First-principles data

crystal & symmetry & theory & result \\
\hline
Mg2Sc3VS8 & R-3m & r2SCAN shifted to the HSE06 gap & real part of the refractive index at 589 nm with the electric field perpendicular to c 2.50; c-axis refractive index at 589 nm 2.58 \\
ZrPdGa & P63/mmc & r2SCAN & reflectivity at 450 nm 49 %; reflectivity at 550 nm 55 %; reflectivity at 633 nm 52 %; reflectivity at 650 nm 52 % \\
AuPtPdV & #99 & r2SCAN & average on-site plus induced spin moment μ$_s$ per V 1.77 Bohr magnetons \\
CrGaSe$_3$ & #62 & r2SCAN & m$_e$*[010] 2.1 m0; electron effective mass along the a axis 3.1 m0; effective electron mass in the c direction 7.1 m0 \\
C$_4$H$_5$LiO$_2$ & #15 & r2SCAN+rVV10 & electron effective mass m$_e$* at 12° to [101] 3.7 m0; m$_e$*[010] 6.6 m0; m$_e$* at 22° from c 24 m0 \\
double perovskite MoCaSr$_2$O$_6$ & - & r2SCAN & bulk modulus K 126 GPa \\
AcBa$_2$KO$_4$ & #10 & r2SCAN & hole effective mass along a direction 3° from [10$\bar{1}$] 0.44 m0; b-axis hole effective mass 5.5 m0; hole effective mass along a direction 4° from [101] 6.4 m0 \\
PtTi$_2$As$_2$ & #194 & r2SCAN & plasma frequency ω$_p$ 1.91 eV; root mean square (RMS) electron velocity on the Fermi surface 2.66 ×10⁵ m/s; ρλ 39.7 ×10⁻¹⁶ Ω m²; min. plasma freq. 1.78 eV; largest intraband plasma frequency 2.14 eV; ρλ along the most favorable axis 32.4 ×10⁻¹⁶ Ω m² \\
Al$_3$Zn$_4$CuY$_2$ & #115 & r2SCAN & interband imaginary permittivity ε″ at 0.5 eV 68; interband imaginary permittivity ε″ at 0.75 eV 32; interband imaginary permittivity ε″ at 1 eV 20; interband imaginary permittivity ε″ at 1.25 eV 22; interband imaginary permittivity ε″ at 1.5 eV 16; interband imaginary permittivity ε″ at 2 eV 16 \\
SnS & #38 & r2SCAN+rVV10 & average Bader charge of Sn 0.98 e; average Bader charge of S -0.98 e \\
Pd$_4$CaP$_3$ & #123 & r2SCAN & plasma frequency ω$_p$ 4.91 eV; root mean square (RMS) electron velocity on the Fermi surface 5.50 ×10⁵ m/s; ρλ 11.8 ×10⁻¹⁶ Ω m²; min. plasma freq. 4.49 eV; largest intraband plasma frequency 5.11 eV; ρλ along the most favorable axis 10.8 ×10⁻¹⁶ Ω m² \\
PbGaO2Cl & P21/m & r2SCAN+rVV10 & distance to the convex hull 125 meV per atom; cohesive energy 4.30 eV/atom; volumetric mass density 6.22 g/cm3; formation energy with SOC -1.612 eV/atom \\